Simulation summary

initially bare ZrN(100), after adsorbing 14.3 Br per nm² (0.84 nm² cell) was studied in r²SCAN+rVV10 (remark: a rebuilt layer, which a real surface needn't reach; from a provisional projection; its electronic state is in doubt), where its pre-modification mean ICOHP of the back bonds to N that survive, at surface Zr that becomes bonded to 1 added Br equals -3.19 eV and its bond-averaged ICOHP for intact back bonds from surface Zr with 1 added Br to neighboring N, after modification equals -3.54 eV.
GaN (10-10) slab with every top Ga bonded to one NH2 and every top N to one H, after swapping 2.0 NH2/nm² for Br (A = 0.99 nm² per surface cell) was studied in r²SCAN+rVV10 (remark: from a provisional projection), where its pre-modification mean ICOHP of the back bonds to N that survive, at surface Ga that becomes bonded to 1 added Br equals -5.46 eV and its bond-averaged ICOHP for intact back bonds from surface Ga with 1 added Br to neighboring N, after modification equals -5.71 eV.
bare TiN(100) following iodine adsorption, 5.6 × 10¹⁴ cm⁻² I added (A = 0.71 nm² per surface cell) was studied in r²SCAN+rVV10 (remark: from a provisional projection), where its pre-modification mean ICOHP of the back bonds to N that survive, at surface Ti that becomes bonded to 1 added I equals -3.52 eV and its bond-averaged ICOHP for intact back bonds from surface Ti with 1 added I to neighboring N, after modification equals -3.12 eV.